Compound & System & Theory & Remark & Zn 1s BE shift (initial state only) vs. mean Zn BE of the defect-free film [eV] & Initial-state Zn 1s core-level shift (CLS) from the same atom's binding energy in the pristine structure [eV] \\
\hline
glassy InGaZnO4 & Zn atom (with a share of the trapped electrons; neighbours O at 2.05, 2.16, 2.17 and 2.24 Å; nearest metal Ga at 2.58 Å; 1.93 Å from the defect) at an O vacancy (charge 0; the missing O was bonded to 2 Ga and 1 Zn; nearest metals Ga at 1.3 Å, Zn at 1.9 Å, Ga at 2.5 Å, Ga at 3.1 Å and Zn at 3.4 Å) & r2SCAN & not checked against measurements; a learned potential made the glass; with the core hole its sign may differ & 0.15 & 0.56 \\